First-principles data

HfCu8Au3 [R3m] / r²SCAN / density of states at the Fermi energy including spin-orbit interaction: 0.35 per eV per atom
orthorhombic Hf6Co2Ir [Immm] / r²SCAN / density of states at the Fermi energy including spin-orbit interaction: 0.75 per eV per atom / cohesive energy including spin-orbit coupling: 6.16 eV/atom
Au8Zn2Si [Immm] / r²SCAN / density of states at the Fermi energy including spin-orbit interaction: 0.29 per eV per atom
monoclinic Ca2Rh3Ir3B4 [P2/m] / r²SCAN / density of states at the Fermi energy including spin-orbit interaction: 0.17 per eV per atom / cohesive energy including spin-orbit coupling: 5.98 eV/atom
monoclinic VRu3Ir [P21/m] / r²SCAN / density of states at the Fermi energy including spin-orbit interaction: 0.80 per eV per atom / cohesive energy including spin-orbit coupling: 6.04 eV/atom
hexagonal YbRh6As4 [P-6m2] / r²SCAN / density of states at the Fermi energy including spin-orbit interaction: 1.11 per eV per atom
monoclinic Pd6Ag2Sn [C2/m] / r²SCAN / density of states at the Fermi energy including spin-orbit interaction: 0.37 per eV per atom
CrNi2Pt9 [P4/mmm] / r²SCAN / density of states at the Fermi energy including spin-orbit interaction: 1.27 per eV per atom / cohesive energy including spin-orbit coupling: 5.07 eV/atom
cubic TiTaWIr [F-43m] / r²SCAN / density of states at the Fermi energy including spin-orbit interaction: 0.13 per eV per atom / cohesive energy including spin-orbit coupling: 7.06 eV/atom
orthorhombic Sb3Te [Cmcm] / r²SCAN+rVV10 / density of states at the Fermi energy including spin-orbit interaction: 0.49 per eV per atom
Cu4Au5In [P4/mmm] / r²SCAN / density of states at the Fermi energy including spin-orbit interaction: 0.28 per eV per atom
cubic TaFe4Sn [F-43m] / r²SCAN / density of states at the Fermi energy including spin-orbit interaction: 0.26 per eV per atom